Calculated properties

According to ωB97X-D3(BJ), gaseous Mo(NtBu)2Br⁺ (singlet, cation of: bromobis(tert-butylimido)molybdenum) has a stockholder (Hirshfeld) charge on Mo of 0.92 e, a Hirshfeld charge on each tert-butylimido ligand of 0.08 e and a stockholder (Hirshfeld) charge on Br of -0.07 e.

According to ωB97M-V//ωB97X-D3(BJ), gaseous PBr (name: phosphorus monobromide) has a P 3p character of the excess-electron orbital in the relaxed anion of 91 %, a Br 4p character of the excess-electron orbital in the relaxed anion of 8 % and a r$_{rms}$ of the extra electron's orbital in the relaxed anion of 1.8 Å.

At the ωB97X-D3(BJ) level, the transition state of the gas-phase protolysis MoOCl4 + (CH3)3CNH2 → MoO((CH3)3CNH)Cl3 + HCl (along the singlet reaction coordinate) shows a breaking Mo–Cl bond length of 3.01 Å, a Mo-Cl Mayer bond order (breaking bond) of 0.36, a breaking H–N bond length of 1.47 Å, a H-N Mayer bond order (breaking bond) of 0.20, a d(Mo–N) of the forming bond of 2.04 Å and a Mo–N Mayer bond order (forming bond) of 0.84.

According to ωB97M-V//ωB97X-D3(BJ), gaseous WOCl4(NCMe) (name: (acetonitrile)tetrachlorooxotungsten) has a Cl 3p character of the vertically ionized orbital of 100 % and a root-mean-square (RMS) radius of the orbital from which the electron is removed in vertical ionization of 2.5 Å.

According to DFT (PBEsol), Pca2₁ ZrO$_{2}$ with 6.25% In on cation sites, compensated by vacancies on 1.56% of O sites (Zr$_{30}$In$_{2}$O$_{63}$ SQS (one configuration), (111) film, in-plane strain 0% biaxial, single domain, long axis labelled 1, polarization axis labelled 3 with its sense taken from the fluorite parent) (remark: not checked against measurements) has a clamped-film piezoelectric coefficient d$_{33}$,f along the film normal of -1.92 pm/V.

According to DFT (PBEsol), wurtzite AlN co-doped with Ca (33.3% of cation sites) and V (16.7% of cation sites) (no applied stress, one SQS realization with cell contents Al$_{24}$Ca$_{16}$V$_{8}$N$_{48}$) has a longitudinal bulk acoustic wave velocity along the c axis, open circuit of 7.48 km s⁻¹.

At the DD-r²SCAN level, silver at an interstitial site in beta-Si$_{3}$N$_{4}$ (P6$_{3}$/m) (total magnetic moment 0 μB for q = -1 and 1 μB for q = -2) (remark: one charge is never the lowest (negative U)) shows a configuration coordinate displacement ΔQ for the -1/-2 transition of 4.96 amu^½ Å and a maximum atomic displacement between charge states -1 and -2 of 0.60 Å.

At the LAK on r²SCAN geometries level, an O atom (bonded to 2 In and 2 Zn; 2.51 Å from the defect) at an O vacancy holding two H (charge +2; as one H on metal and a hydroxyl; the missing O was bonded to 2 In and 2 Zn; nearest metals In at 1.9 Å, In at 2.1 Å, Zn at 2.4 Å, Zn at 3.1 Å and Ga at 3.6 Å) in low-density a-InGaZnO$_{4}$ (ρ = 5.53 g/cm³) (remark: such values missed their lab check; a learned potential made the glass) shows a ¹⁷O QCC (C_Q) of -2.34 MHz.